formula; space group; system; theory; result
Li2Ba2BiSb; Imma; -; SevenNet-0 (machine-learned potential); formation enthalpy -0.94 eV per atom
SrBiO2Cl; P21/m; (010) surface, 6.3 Å film; HSEsol; ionization potential 5.95 eV